First-principles data

formula	space group	case	method	remark	surface energy γ [J m-2]	lab value
Cs₂La₂Te₃(0001)	No. 166	-	r2SCAN+rVV10	-	0.15	-
AgCu₂PSe₄(1 1 0)	No. 82	-	r2SCAN+rVV10	-	0.51	-
Ni₆GeSi₂(0001)	No. 189	ISPIN = 1	DFT-r2SCAN	-	1.84	-
Y₂CuAl₃(101̄0)	No. 194	-	DFT-r2SCAN	-	1.34	-
Cu₃Ge₂Nb₂O₁₂(0 0 1)	No. 12	-	r2SCAN+U	may be polar	1.27	-
pyrite-type SiO₂(2 2 1)	-	-	DFT-r2SCAN	-	0.65	SiO2 (amorphous): mean surface energy = 0.26 J/m² (296 K, total surface energy, anhydrous, heat of solution)
Pd₃Pb₃Bi₄(0 0 1)	No. 83	-	DFT-r2SCAN	-	0.50	-
Pt₂B(011̄2)	No. 160	-	DFT-r2SCAN	-	1.18	-
NaBiSiO₅(1 1 1̄)	No. 15	-	DFT-r2SCAN	perhaps lowered by a distortion	0.89	-
HfTi4N	C2/c	(11-1) surface	DFT-r2SCAN	-	2.27	-
Ti₃W₃Be₄Si₂(1 0 1)	No. 38	-	DFT-r2SCAN	-	3.06	-
GeSBrCl(0 2 1)	No. 33	-	DFT-r2SCAN	-	0.03	-
KTa₃MoSi₈N₁₆(0001)	No. 187	-	DFT-r2SCAN	may be polar	0.42	-
alpha-Ti₃AlC₂(0001)	-	-	DFT-r2SCAN	-	2.12	-
Ti₂SnN(202̄1)	No. 194	-	DFT-r2SCAN	-	1.37	-
Ba2InBi2F	P42/mcm	(110) surface	r2SCAN+rVV10	-	0.57	-
ReCoP(1 1 2)	No. 62	-	DFT-r2SCAN	-	2.02	-
Sc₂TiAl₆(1 0 0)	No. 141	-	DFT-r2SCAN	-	1.50	-
ScTiCo2Si2	P21/m	(100) surface	DFT-r2SCAN	-	1.99	-
Pd7Bi8	P-3m1	(01-11) surface	r2SCAN+rVV10	-	0.94	-
Mg₂In₂N₃(0001)	No. 164	-	DFT-r2SCAN	-	0.77	-
Th₅Pt₂In₄(3 1 0)	No. 55	-	DFT-r2SCAN	-	1.14	-
Mg₂SI₂(011̄2)	No. 164	-	r2SCAN+rVV10	-	0.24	-
WO₃(0 0 1)	No. 57	-	DFT-r2SCAN	-	1.98	-